| compound | space group | theory | computed minimum vertical gap of the isolated monolayer minus its band gap [eV] | depth of the highest occupied state below the vacuum level in an isolated layer [eV] | work function difference ΔΦ between the two faces of a free-standing layer [eV] | computed band gap shift of the free-standing single layer relative to the bulk [eV] | total magnetic moment per area of an isolated single layer [μB per nm²] |
|---|---|---|---|---|---|---|---|
| AgNi₂N₄F₅ | I4/mmm | r²SCAN+rVV10 | 0.00 | 5.41 | 0.00 | 0.43 | 0 |